DFT results

Within DFT-PBE, Rh1 Sc8 [P-62m, no. 189] is found to have a theoretical density of 3.72 g/cc, a formation energy ΔEcp relative to the most competing phases of 22 meV per atom, a cohesive energy (E_coh) of 4.51 eV/atom and a Fermi-level density of states of 1.24 per eV per atom.

CrVO4-type thallium(III) phosphate was studied in DFT-r2SCAN, where its theoretical density equals 6.31 g/cc, its formation energy ΔEcp relative to the most competing phases equals -22 meV per atom and its cohesive energy (E_coh) equals 4.57 eV/atom.

γ′-tetracobalt nitride was studied in DFT-r2SCAN, where its theoretical density equals 8.16 g/cc, its formation energy ΔEcp relative to the most competing phases equals 94 meV per atom, its cohesive energy (E_coh) equals 4.65 eV/atom and its Fermi-level density of states equals 0.98 per eV per atom.

Within DFT-r2SCAN, Cd1 Ge1 Na2 O4 [I-4, no. 82] is found to have a theoretical density of 4.22 g/cc, a formation energy ΔEcp relative to the most competing phases of 17 meV per atom and a cohesive energy (E_coh) of 4.07 eV/atom.

Within r²SCAN+rVV10, Nb2AsTe2 [R-3m] is found to have a theoretical density of 7.27 g/cc, a formation energy ΔEcp relative to the most competing phases of 112 meV per atom, a cohesive energy (E_coh) of 4.87 eV/atom and a Fermi-level density of states of 0.60 per eV per atom.

Cl9 Tl5 V2 [F222, no. 22] was studied in r²SCAN+rVV10, where its theoretical density equals 5.52 g/cc and its cohesive energy (E_coh) equals 3.48 eV/atom.

Cl2 K1 Rb1 [Fm-3m, no. 225] was studied in DFT-r2SCAN, where its theoretical density equals 2.83 g/cc, its formation energy ΔEcp relative to the most competing phases equals 43 meV per atom and its cohesive energy (E_coh) equals 3.24 eV/atom. Experiment gives K0.5Rb0.5Cl (alloy, rock salt, Fm-3m) a density of 2.434 g/cm³ (300 K, X-ray density).

Within DFT-PBE, P2 Sr1 Tc2 [I4/mmm, no. 139] is found to have a theoretical density of 6.12 g/cc, a formation energy ΔEcp relative to the most competing phases of -38 meV per atom, a cohesive energy (E_coh) of 5.23 eV/atom and a Fermi-level density of states of 1.02 per eV per atom.

Within DFT-r2SCAN, Hf2GeO6 [C2/c] is found to have a theoretical density of 9.12 g/cc, a formation energy ΔEcp relative to the most competing phases of 11 meV per atom and a cohesive energy (E_coh) of 6.88 eV/atom.

Ce1 Nb3 O9 [Ima2, no. 46] was studied in DFT-r2SCAN, where its theoretical density equals 5.14 g/cc, its formation energy ΔEcp relative to the most competing phases equals 44 meV per atom, its cohesive energy (E_coh) equals 6.83 eV/atom and its Fermi-level density of states equals 0.14 per eV per atom.

cinnabar mercury telluride was studied in rVV10, where its theoretical density equals 8.31 g/cc. As measured, HgTe (F-43m) has a density of 8.079 g/cm³ (single crystal, 290 K).

Within DFT-r2SCAN, In5 Sc3 Sn4 [Pmmm, no. 47] is found to have a theoretical density of 7.04 g/cc, a formation energy ΔEcp relative to the most competing phases of 44 meV per atom, a cohesive energy (E_coh) of 3.43 eV/atom and a Fermi-level density of states of 0.40 per eV per atom.